Calculated properties

When Mg5Zn2O7 (Cmc21) is calculated with HSE06, the magnetization M is 0.00 μB/atom. When ThCo3Si2 (P6/mmm) is calculated with r2SCAN (remark: the magnetic order is undecided), the magnetization M is 0.00 μB/atom. We ran HSE06 on IrSbPS4Br3 (P-1) and found that its theoretical E_gap is 2.57 eV. When Ba3NF3 (R-3) is calculated with r2SCAN+rVV10, the B0 is 46 GPa. We ran r2SCAN+U+rVV10 on the (001) surface of CaCu2O3 (Pmmn) and found that its specific surface energy is 1.07 J m⁻². We ran r2SCAN+U on NiMoO(PO4)2 (Pnma) (remark: the magnetic order is undecided) and found that its maximum local moment m_max is 1.70 Bohr magnetons, its μ_0M_s is 0.14 T and its energy by which FM order is favored over the best competing order is 1 meV per magnetic atom. We ran r2SCAN on TiCu5In2 (P4/mmm) and found that its volumetric mass density is 8.52 g cm⁻³, its energy relative to competing phases is 57 meV/atom, its energy of cohesion is 3.66 eV/atom and its density of states at the Fermi level is 0.33 per eV per atom. When BeTiN2 (Pna2_1) is calculated with r2SCANh, the magnetization M is 0.00 μB/atom.